{"formula": "zirconium disilicide (ZrSi2)", "sg": "Cmcm", "case": "decohesion between adjacent (001) planes, C49 phase (c < a < b setting), cleaved across a 1.83 Å interplanar gap, mixed Zr-Si termination on both faces", "xc": "r²SCAN", "decohesion stress at 1.05 Å opening without atomic relaxation [GPa]": 16.4, "decohesion stress at 1.4 Å opening without atomic relaxation [GPa]": 8.46, "decohesion stress at 1.9 Å opening without atomic relaxation [GPa]": 4.14, "decohesion stress at 2.6 Å opening without atomic relaxation [GPa]": 2.03, "decohesion stress at 3.6 Å opening without atomic relaxation [GPa]": 0.75}
{"formula": "short-circuited VN(111)/wz-Al0.86Sc0.14N(0001)/VN(111) heterostructure with each electrode terminated by its N plane", "case": "8 cation layers thick, ordered alloy with minority cations in zigzag chains, rock-salt VN strained to match the film, abrupt interfaces, single domain", "xc": "spin-polarized r2SCAN+rVV10 on geometries relaxed without spin", "remark": "the same calculation in r2SCAN+rVV10 missed its lab check; an electrode reconstructed; includes any change in the interface's bonding", "change in electron Schottky barrier height on polarization reversal (P away from minus toward the electrode) [eV]": -0.18}
{"formula": "amorphous mixed oxide of indium, gallium and zinc in the atomic proportions 10:1:1", "case": "O atom (bonded to 2 In, 1 Ga and 1 Zn; 3.57 Å from the defect) at an O vacancy holding two H (charge +2; as one H on metal and a hydroxyl; the missing O was bonded to 2 In and 1 Ga; nearest metals Ga at 1.8 Å, In at 2.0 Å, In at 2.3 Å, In at 3.2 Å and In at 3.5 Å)", "xc": "r²SCAN", "remark": "not checked against measurements; a learned potential made the glass; without the cell's charged background, about 0.2 eV higher per unit of positive charge; with the core hole its sign may differ", "O 1s XPS binding energy shift (initial-state approximation) referenced to the mean of all O sites in the defect-free film [eV]": 0.56, "initial-state contribution to the O 1s binding energy shift, referenced to the same atom with no defect present [eV]": 0.02}
{"formula": "shorted capacitor of wurtzite Al0.67Sc0.33N (0001) on Pt(111) and under W-ended WN(0001)", "case": "8 cation planes thick, ordered alloy with zigzag chains of the rarer cation, fcc Pt and NiAs-type WN strained to fit the film, abrupt single-domain model, polarized away from the top interface", "xc": "LDA on r2SCAN+rVV10 geometries", "remark": "not checked against measurements", "internal electric field along the film normal (positive along the polarization) [MV/cm]": 7.6}
{"formula": "AlH3(N(CH3)3) adsorbed on Al/Sc-terminated Al3Sc(111) precovered with 7.7 Br per nm²", "case": "simulation cell of 1.16 nm² in the surface plane", "xc": "r2SCAN+rVV10//rev-vdW-DF2", "remark": "the same calculation in rev-vdW-DF2 missed its lab check on clean surfaces; an adsorbed state may be short-lived; only a state on top of the layer, and a chemisorbed one may have been missed; it may split as it lands", "energy of adsorption (negative = exothermic) [eV]": -0.40}
{"formula": "Zn diffusion in bulk Ru", "xc": "r²SCAN", "remark": "this method missed its lab check", "energy penalty for substitutional occupancy by Zn relative to its most stable state there [eV]": 0.00, "energy difference between the substitutional Zn–vacancy pair on Ru sites and the most stable state of Zn there [eV]": 2.55}
{"formula": "Ga-Zn-O in the amorphous phase (Ga:Zn at. ratio 1:5)", "case": "Zn atom (with a share of the trapped electrons; neighbours O at 1.96, 1.97 and 2.04 Å; nearest metal Zn at 2.51 Å; 1.63 Å from the defect) at an O vacancy (charge 0; the missing O was bonded to 1 Ga and 3 Zn; nearest metals Zn at 1.5 Å, Zn at 1.6 Å, Zn at 1.6 Å, Ga at 2.6 Å and Zn at 3.2 Å)", "xc": "r²SCAN", "remark": "a learned potential made the glass", "ns(defect) − ns(no defect) within the same atom's sphere": 0.05}
{"formula": "cyclo[CCH(O)CH2CH2CCHCH2CH2] adsorbed on Ir(100)", "xc": "RPBE//rev-vdW-DF2", "remark": "the same calculation in rev-vdW-DF2 missed its lab check; some starts fell apart, so it may be short-lived", "formation energy referenced to gas-phase H2O, CH4 and H2 [eV]": 9.54}